CsMgAgS2 in Cmme, no. 67 | HISS+SOC | computed band gap: 3.75 eV
Au2AgZn in Fm-3m, no. 225, at 16 GPa | HISS | computed band gap: 0.00 eV
BaTlSCl in R3m, no. 160 | sX-LDA | computed band gap: 2.95 eV
C5H3ClN2O2 in P1, no. 1, at 4 GPa | DSH | computed band gap: 4.58 eV